| Crystal | Space group | System | Functional | Result |
|---|---|---|---|---|
| Cs2LiSbCl6 | Fm-3m, cubic | interstitial H atom | the study of a defect (r2SCAN+rVV10, against HSE06's band edges) | E_f(H_i⁺, E_F = E_VBM) 0.04 eV; defect formation energy at mid-gap under the most favorable growth conditions 1.91 eV |
| antifluorite lithium telluride | - | interstitial H atom | the study of a defect (r2SCAN, against HSE06's band edges) | E_f(H_i⁺, E_F = E_VBM) 0.90 eV |
| CsErSiS4 | P212121, orthorhombic | interstitial H atom | the study of a defect (r2SCAN+rVV10, against HSE06's band edges) | E_f(H_i⁺, E_F = E_VBM) -0.25 eV; defect formation energy at mid-gap under the most favorable growth conditions 1.73 eV |